With r2SCAN+rVV10 with HSE06 band edges, we obtain for a Se monovacancy in La₄N₂Se₃ (space group #15) (site 4e at 0 0.4 0.25) (remark: further charges may be stable) a double donor level (+2/+1) above Ev of 1.61 eV, a double donor level (+2/+1) below Ec of 0.77 eV, a donor level (+1/0) above Ev of 2.34 eV and a donor level (+1/0) below Ec of 0.05 eV. With r2SCAN with HSE06 band edges, we obtain for a substitutional F impurity at the O site in Sr₂B₅O₉(OH)·H₂O (space group #1) (site 1a at 0.85 0.21 0.21) a transition level (+1/-1) above Ev of 3.80 eV and a transition level (+1/-1) below Ec of 3.16 eV. With DD-RSH-CAM, we obtain for a Na interstitial in sodium silver fluoride (Na₄AgF₅) (space group #71) (remark: further charges may be stable) a donor level (+1/0) above Ev of 5.94 eV and a donor level (+1/0) below Ec of 1.75 eV. Calculations on a substitutional F impurity at the S site in ordered ZnSe₀.₅S₀.₅ (space group #115) with r2SCAN with HSE06 band edges yield a transition level (+1/-1) above Ev of 2.09 eV and a transition level (+1/-1) below Ec of 0.67 eV. With r2SCAN with HSE06 band edges, we obtain for a substitutional N impurity at the O site in magnesium diselenite (MgSe₂O₅) (space group #60) (site 4c at 0 0.43 0.25) a donor level (+1/0) above Ev of 0.23 eV, a donor level (+1/0) below Ec of 4.17 eV, an acceptor level (0/-1) above Ev of 1.41 eV and an acceptor level (0/-1) below Ec of 2.99 eV. Calculations on Al on Hf's site next to F on O's site in HfO2 (space group Pca21) with DFT-r2SCAN (remark: the host may rearrange around Al_Hf–F_O(+2)) yield a double donor level (+2/+1) above Ev of -0.23 eV. With DFT-HSE06, we obtain for a Bi interstitial in YBiP₂O₈ (space group #119) (remark: further charges may be stable) an acceptor level (0/-1) above Ev of 4.00 eV, an acceptor level (0/-1) below Ec of 2.25 eV, a double acceptor level (-1/-2) above Ev of 5.08 eV, a double acceptor level (-1/-2) below Ec of 1.17 eV, a triple acceptor level (-2/-3) above Ev of 5.08 eV and a triple acceptor level (-2/-3) below Ec of 1.16 eV. Calculations on a Si monovacancy in zinc silicate (Zn₂SiO₄) (space group #122) with DFT-HSE06 (remark: further charges may be stable) yield a double donor level (+2/+1) above Ev of 1.70 eV, a double donor level (+2/+1) below Ec of 3.04 eV, a donor level (+1/0) above Ev of 2.04 eV, a donor level (+1/0) below Ec of 2.69 eV, a transition level (0/-2) above Ev of 2.69 eV and a transition level (0/-2) below Ec of 2.05 eV. Calculations on Cl on S's site in CsDyS4 (space group P4/nbm) with DD-RSH-CAM (remark: further charges may be stable; 4f levels left out) yield a transition level (+1/-1) above Ev of 0.90 eV and a transition level (+1/-1) below Ec of 1.63 eV. Calculations on C on N's site in In2AlN3 (space group Cmc21) (site 8b at 0.15 0.18 0.6) with r2SCAN with HSE06 band edges yield an acceptor level (0/-1) above Ev of 1.24 eV and an acceptor level (0/-1) below Ec of 0.82 eV. Calculations on a Ga monovacancy in α-gallium oxide (space group #167) with DFT-HSE06 yield a triple acceptor level (-2/-3) above Ev of 1.97 eV and a triple acceptor level (-2/-3) below Ec of 2.65 eV. Calculations on a Si interstitial in δ′-strontium metasilicate with r2SCAN with HSE06 band edges yield a transition level (+4/+2) above Ev of 2.87 eV, a transition level (+4/+2) below Ec of 3.64 eV, a double donor level (+2/+1) above Ev of 4.31 eV, a double donor level (+2/+1) below Ec of 2.20 eV, a donor level (+1/0) above Ev of 4.44 eV and a donor level (+1/0) below Ec of 2.07 eV. Calculations on a Te monovacancy in AgBaTeF (space group #129) with DFT-HSE06 (remark: further charges may be stable) yield a transition level (+2/0) above Ev of 0.49 eV, a transition level (+2/0) below Ec of 2.03 eV, an acceptor level (0/-1) above Ev of 2.22 eV, an acceptor level (0/-1) below Ec of 0.30 eV, a double acceptor level (-1/-2) above Ev of 2.31 eV and a double acceptor level (-1/-2) below Ec of 0.21 eV. With DFT-HSE06, we obtain for a complex of a substitutional Be impurity at the Al site and a substitutional Y impurity at the Al site in aluminum nitride (AlN) an acceptor level (0/-1) above Ev of 1.13 eV and an acceptor level (0/-1) below Ec of 4.47 eV. With DD-RSH-CAM, we obtain for Sr on Ta's site in Sr2TaN3 (space group C2/c) a transition level (0/-3) above Ev of 2.89 eV and a transition level (0/-3) below Ec of 1.11 eV. With r2SCAN+rVV10 with HSE06 band edges, we obtain for interstitial Ba in rock-salt BaSe (space group Fm-3m) (remark: further charges may be stable) a double donor level (+2/+1) above Ev of 2.58 eV and a double donor level (+2/+1) below Ec of 0.23 eV.